Computed values

Compound & Space group & Method & Shear modulus of elasticity [GPa] & Elastic modulus (E) [GPa] \\
\hline
In4AsP3 & #38 & r2SCAN+rVV10 & 32 & 84 \\
CaLaNiMoO6 & #7 & r2SCAN+U & 69 & 180 \\
Pu3Cu2Si3 & Cmcm & r2SCAN & 53.7 & 134 \\
BaMg2O3 & #36 & r2SCAN & 37 & 98 \\
Fe7Al3 & C2/m & r2SCAN & 58 & 155 \\
Cu2BeSnS4 & #121 & r2SCAN+rVV10 & 37 & 97 \\
Cu2InAlSe4 & #82 & r2SCAN & 27 & 71 \\
antifluorite Rb2O & Fm-3m & r2SCAN & 10.6 & 28 \\